Simulation summary

1. ZnHfN2 (I41/amd): DFT (r2SCAN) mh* (harmonic average over directions) 0.572 mₑ, median photon energy hν for optical transitions 5.826 eV